Calculated properties

Compound & Symmetry & Method & Result \\
\hline
K3B2TaNb2O12 & Amm2 & MACE-MPA-0 (machine-learned potential) & highest Γ-point phonon frequency of the simulation cell 1276 cm⁻¹; formation energy referenced to the P-62m phases of K3B2Ta3O12 and K3B2Nb3O12 0.487 meV/atom \\
orthorhombic RbCsO2 & Imm2, no. 44 & PBEsol & highest Γ-point phonon frequency of the simulation cell 835.6 cm⁻¹; formation energy referenced to the Immm phases of CsO and RbO 5.935 meV/atom \\